| Formula | Symmetry | System | Functional | Isotropic ¹⁷O hyperfine constant A_iso [MHz] | Electron–nuclear dipolar coupling constant T for ¹⁷O (A∥ = A_iso + 2T) [MHz] | ¹⁷O NQCC [MHz] | Integrated spin magnetization in the atom's Voronoi volume [electrons] |
|---|---|---|---|---|---|---|---|
| α-Al₂O₃ | R3̄c, no. 167 | Zn–N complex (Zn_Al–N_O), charge 0, spin 1, about C1 symmetry, nucleus: O with 3 Al at 1.83 to 1.93 Å and 1 Zn at 2.14 Å, 2.68 Å from the atom with the most spin | DD-PBE0 on HSE06 geometries | -9.17 | -5.82 | 2.17 | 0.064 |